Simulation summary

Crystal & Symmetry & Theory & σ_abs/V for a small spherical nanoparticle in water at λ = 400–700 nm [μm²/μm³] & σ_abs/V for a small spherical nanoparticle in water at λ = 700–1350 nm [μm²/μm³] \\
\hline
La2Ir4AlGe3 & P-4m2, No. 115 & r2SCAN & 15 & 5.9 \\
Sr2CuAu4Zn3 & P-4m2, No. 115 & r2SCAN & 24 & 4.2 \\
CaY3Zn2 & P4/mmm, No. 123 & r2SCAN & 26 & 6.0 \\
Sr2Rh3IrGe4 & P-4m2 & r2SCAN & 16 & 6.9 \\